Simulation summary

r2SCAN predicts that the (0001) surface of Hf4Ag2AlN2 (space group P63/mmc) has a r2SCAN energy change on adsorption of H2O without dissociation of -0.32 eV. r2SCAN gives the (001) surface of MgTi2N2 (space group P4/nmm) a r2SCAN energy change on adsorption of H2O without dissociation of -0.46 eV. r2SCAN predicts that the (001) surface of WMo (space group Cmme) has a r2SCAN energy change on adsorption of H2O without dissociation of -0.62 eV. r2SCAN predicts that a (0 0 1)-oriented surface of tungsten gallium silicide W6GaSi (space group Pmma) has a r2SCAN energy change on adsorption of H2O without dissociation of -0.38 eV. r2SCAN predicts that the (001) surface of Ir4GaGe3 (space group Pm) has a r2SCAN energy change on adsorption of H2O without dissociation of -0.59 eV. r2SCAN predicts that a (0001)-oriented surface of zirconium tin nitride Zr9Sn4N6 (space group R-3m) has a r2SCAN energy change on adsorption of H2O without dissociation of -0.11 eV. r2SCAN gives the (0001) surface of Hf3GaPb2B3 (space group P321) a r2SCAN energy change on adsorption of H2O without dissociation of -0.47 eV. r2SCAN predicts that a (2 1 1)-oriented surface of PtCd4 intermetallic (space group Im-3m) has a r2SCAN energy change on adsorption of H2O without dissociation of -0.43 eV. r2SCAN gives a (0 0 1)-oriented surface of Th3As5S (space group C2/m) a r2SCAN energy change on adsorption of H2O without dissociation of -0.83 eV. r2SCAN gives the (001) surface of CaInTe2 (space group P4/mmm) a r2SCAN energy change on adsorption of H2O without dissociation of -0.71 eV. r2SCAN predicts that the (001) surface of W3ReGa (space group P4/nmm) has a r2SCAN energy change on adsorption of H2O without dissociation of -0.41 eV. r2SCAN predicts that a (0 0 1)-oriented surface of indium bismuth oxide In31Bi29O (space group Cm) has a r2SCAN energy change on adsorption of H2O without dissociation of -0.54 eV.